First-principles data

According to DFT-r2SCAN, Mg2MnCu3Bi3 [Imm2] has a net spin moment of 0.00 μB per atom.

At the optB88-vdW level, Al2TeSe2 [No. 36] shows a volumetric mass density of 4.36 g/cm³ and a formation energy ΔEcp relative to the most competing phases of 62 meV/atom.

According to DFT-r2SCAN, CuSc6N4 [No. 139] has a shear elastic modulus of 103 GPa and a tensile modulus of 252 GPa.

At the Boltzmann transport at a constant relaxation time (r2SCAN's bands fitted to HSE06's, with spin-orbit coupling) level, TlRh5S8 [No. 2] (temperature: 600, bands: hse06, doping: 19) shows a thermoelectric power from the band structure alone for 10¹⁹ holes/cm³ at 600 K of 468 uV/K, a hole conductivity effective mass at 600 K and a carrier concentration of 10¹⁹ cm⁻³ of 1.21 m0, a Nv*K* for 10¹⁹ holes/cm³ at T = 600 K of 2.0, a power factor S²σ at optimal hole doping at 600 K for a relaxation time of 10 fs of 20.4 μW/(cm K²), a maximum p-type power factor along the best axis at 600 K (τ = 10 fs) of 25.8 μW/(cm K²) and a peak σS² along the most favourable axis relative to σS² along the least favourable axis at equal p-type doping (600 K) of 1.7.

According to DFT-PBEsol, MgTi4N4 [I4/mmm] has a mean atomic volume of 10.5 A^3/atom.

At the DFT-PBEsol level, a TiWC2(10-14) slab [No. 166] shows an E_surf of 2.84 J m⁻².

At the DFT-HSE06 level, SiP [No. 188] (carriers: electrons) shows a min[E_CB2(k) − E_CB1(k)] for k near the CBM (HSE06, up to 5 eV) of 0.00 eV and a HSE06-calculated limited DOS effective mass of electrons of 1.49 m0.

At the DFT-r2SCAN level, NiCu3Zn2 [No. 123] (spin-orbit: if heavy) shows a phonon-limited resistivity at 300 K along the most conductive direction (r2SCAN, with any spin-orbit correction) of 2.80 micro-ohm cm, a r2SCAN electrical resistivity anisotropy ratio (max/min, including any SOC correction) of 1.38, a resistivity due to phonon scattering at 77 K, calculated with Ziman's formula of 0.53 micro-ohm cm, a r2SCAN phonon-limited temperature coefficient of resistivity α at 300 K with any correction for spin-orbit coupling of 0.362 % per K, a τ_Drude (300 K, r2SCAN, SOC-corrected where applicable) of 25.6 fs and a r2SCAN plasma energy including any spin-orbit correction of 7.47 eV.

At the DFT-HSE06 level, LiSiP3 [No. 113] shows a net spin moment of 0.00 μB per atom.

At the DFT-r2SCAN level, Be2ThGeN4 [No. 121] shows a volumetric mass density of 7.21 g/cm³ and an E_coh of 5.50 eV atom⁻¹.

According to DFT-r2SCAN, Ca2Tc6Zn7 [No. 157] has a volumetric mass density of 7.01 g/cm³, a formation energy ΔEcp relative to the most competing phases of 93 meV/atom, an E_coh of 3.55 eV atom⁻¹ and an electronic DOS g(EF) of 0.43 per eV per atom.

According to DFT-r2SCAN, Zr3Al3C [No. 227] has a relative spread of the superconducting gap over the Fermi surface (r2SCAN, with any SOC correction) of 29 %, a clean-limit London penetration depth (r2SCAN, with any spin-orbit correction) of 118 nm, a coherence length ξ of the defect-free superconductor of 29 nm, an electron–phonon coupling constant times mean square phonon energy (r2SCAN, including any spin–orbit correction) of 513 meV² and a logarithmic average phonon frequency ω_log in r2SCAN, including any spin-orbit correction of 21.5 meV.

At the DFT-r2SCAN level, YHfN2 [No. 166] shows a maximum zone-center phonon frequency without the nonanalytic correction of 561 cm^-1, a min. optical phonon freq. of 138 cm^-1 and a vibrational frequency of yttrium moving in phase with its own copies of 188 cm^-1.

According to DFT-r2SCAN, LiBa2Mg2Ga5N8 [No. 10] has a bulk elastic modulus of 119 GPa.

At the DFT-r2SCAN level, TiMnPt2Si2 [No. 31] shows a shear elastic modulus of 72 GPa and a tensile modulus of 190 GPa.

According to r2SCAN+rVV10 with the gap of HSE06, with independent particles, smirnite (Bi2O2(TeO3)) has a film extinction coefficient at 248 nm of 0.63 and a refractive index n of the film at 248 nm of 2.99.

At the r2SCAN+rVV10 level, Cs2HgSnTe4 [I-42m] (temperature: 300) shows a lattice contribution to the thermal conductivity at 300 K, maximized over direction (Boltzmann equation, r2SCAN functional) of 0.90 W m⁻¹ K⁻¹, an average lattice thermal conductivity κL at 300 K without isotope scattering (Boltzmann transport equation, r2SCAN) of 0.63 W m⁻¹ K⁻¹, a four-phonon scattering fraction for heat-carrying modes at 300 K from the Boltzmann transport equation with r2SCAN of 13.0 %, a Λ50 at 300 K (phonon BTE, r2SCAN) of 14.0 nm, a lattice thermal conductivity along the a axis at 300 K from the Boltzmann transport equation with r2SCAN of 0.50 W m⁻¹ K⁻¹ and a r2SCAN lattice thermal conductivity κL in the b direction at 300 K from the phonon Boltzmann equation of 0.50 W m⁻¹ K⁻¹.

According to r2SCAN, for the best-conducting or the mean polarisation, Ca3Sc4O8 [R-3m] has a lowest plasmon energy for the most conductive or the average polarisation of 2.00 eV.

At the DFT-r2SCAN level, Sr7LaPt2 [No. 166] shows a formation energy from the elements of -0.46 eV atom⁻¹.

According to HSE06, on the structure from r2SCAN+U, of the electrons alone, at long wavelengths, Na4Cu2TiGeO8 [No. 2] has a RI of 1.943 and a birefringence Δn of 0.372.

At the DFT-r2SCAN level, a Ta2NbRh(331) slab [No. 225] shows an E_surf of 2.79 J m⁻².

At the Boltzmann equation in the hybrid HSE06 level, Al2O3 [No. 160] (temperature: 300, grain: 20) shows a HSE06-BTE ⟨κl⟩ at 300 K of 16.91 W m⁻¹ K⁻¹, a lattice thermal conductivity along the least conductive direction at 300 K (BTE, HSE06) of 16.67 W m⁻¹ K⁻¹, a ratio of largest to smallest principal lattice thermal conductivity at 300 K from the phonon Boltzmann equation at the HSE06 level of 1.04, an average phonon linewidth-to-frequency ratio at 300 K from the Boltzmann transport equation with HSE06 of 2.16 %, a coherence (tunnelling) conductivity normalised to total κL at 300 K (HSE06 + BTE) of 2.98 % and a directionally averaged HSE06 κL at 300 K with 20 nm grains of 8.5 W m⁻¹ K⁻¹. In experiments on Al2O3 (corundum, R-3c), the thermal conductivity is 40 W/(m K).

According to r2SCAN+rVV10, LaInS2 [No. 166] has a mean atomic volume of 28.5 A^3/atom.

At the DFT-HSE06 level, Mg4Cu3AgSb4 [No. 120] shows a calculated lowest direct bandgap of 0.94 eV.